- Co4Ag3 intermetallic (R-3m): DFT-r2SCAN energy of formation 0.3 eV per atom
- CeNi3B2 (P6/mmm): PET-OMat-S (machine-learned potential) energy of formation -0.4 eV per atom
- FePtCo14 intermetallic (Amm2): PET-OMat-S (machine-learned potential) energy of formation 0.0 eV per atom
- InAsS (C2/m): HSE06+D3(BJ) energy of formation -0.4 eV per atom